Sc₃Y₂Ga₂N₇ in R3m, no. 160, under biaxial strain of +1.2% in the (0001) plane; DFT-HSE06; calculated band gap Eg: 1.40 eV
Pd₆CuAuIn₂ in P1̄, no. 2, under biaxial strain of +0.8% in the (001) plane; DFT-r2SCAN; calculated band gap Eg: 0.00 eV